Calculated properties

Ti₂Zr₂MoC₅ (titanium zirconium molybdenum carbide) [R3m, rhombohedral], neutral C vacancy (V_C) (site 3 of 5), 40-atom supercell / DFT-r2SCAN / average outward breathing displacement of the defect's nearest neighbours 0.083 angstrom / largest displacement of a host atom 0.136 angstrom
Mn2FeGa [F-43m], (110) surface, 6.0 Å film / BEEF-vdW (remark: doubtful) / magnetization M 1.3 μ_B/atom
BeTlSbCl₆ [P3, trigonal], two-dimensional crystal, 1 ML / r2SCAN+rVV10 / directionally averaged hole effective mass (harmonic mean) 2.531 m_e
GaBNP, two-dimensional crystal / DFT-r2SCAN / CBM depth below vacuum 3.9 eV
Fe3Ge [Pm-3m], Sb substituting for Ge, 1 in 8 / DFT (LDA) (remark: doubtful) / net spin magnetic moment per cell 49.26 Bohr magnetons
CaTiF6 [Fm-3m], (001) surface, 8.2 Å film / DFT-HSE06 / E_surf 0.3 J m-2
Cs2MnCl4 [C2/m] / DFT-PBEsol / highest spin magnetic moment among all atomic sites 4.337 Bohr magnetons; vs observed: Cs2MnCl4 (α (low-temperature, K2NiF4 type), I4/mmm): ordered moment = 4.9 μB (for Mn, 4.2 K, neutron diffraction)
TaWMo₂ intermetallic [Imm2, orthorhombic], neutral antisite W on the Mo sublattice (W_Mo) (next to 2 Mo, 4 Ta and 2 W), relative to the pure elements, supercell of 36 atoms / DFT-PBEsol / defect formation enthalpy ΔH_f 0.1 eV
In₂Si₂O₇ [C2/m, monoclinic], As substituting for Si (As_Si), substituted fraction x = 1/8 / DFT-HSE06 / calculated largest E_g near the Fermi energy 4.133 eV / calculated energy gap between occupied and unoccupied states 0.000 eV
Ti₅Nb₃C₂N₆ [Pm, monoclinic], neutral C vacancy (V_C) (next to 4 Nb and 2 Ti), relative to the pure elements, supercell of 32 atoms / AM05 (remark: doubtful: it includes the strain energy of another functional's geometry) / defect formation enthalpy ΔH_f 0.6 eV
SrNiGe₃ (strontium nickel germanide) [I4mm, tetragonal], (100) facet, slab thickness = 8.7 Å / DFT-r2SCAN / work function φ 3.9 eV
FeSO₄ [Pnma, orthorhombic], neutral H interstitial defect (Hᵢ), 48-atom supercell / LC-ωPBE / calculated energy gap between occupied and unoccupied states 5.555 eV / net spin magnetic moment per cell 31 Bohr magnetons / highest spin magnetic moment among all atomic sites 3.567 Bohr magnetons
Sn₂NiF₆ (tin nickel fluoride) [P3̄, trigonal], two-dimensional crystal, 1 ML / DFT-r2SCAN / directionally averaged hole effective mass (harmonic mean) 4.711 m_e / highest spin magnetic moment among all atomic sites 1.751 Bohr magnetons
InAsS₃, neutral antisite As on the S sublattice (As_S) (next to 2 As and 1 In) in a sheet, relative to the pure elements, supercell of 20 atoms / DFT-HSE06 (remark: doubtful: it includes the strain energy of another functional's geometry) / defect formation enthalpy ΔH_f 1.3 eV
Sr₂CoAuN (strontium cobalt gold nitride) [P4/mmm, tetragonal], Fe substituting for Au (Fe_Au), substituted fraction x = 1/6 / BEEF-vdW / average DOS within approximately ±0.4 eV of the Fermi level 0.538 states/eV per atom / spin polarization P close to the Fermi level -11.00 % / net spin magnetic moment per cell 2.824 Bohr magnetons / highest spin magnetic moment among all atomic sites 2.877 Bohr magnetons
ScHfIr₂ intermetallic [P4/mmm, tetragonal] / TM (remark: doubtful) / average DOS within approximately ±0.4 eV of the Fermi level 0.485 states/eV per atom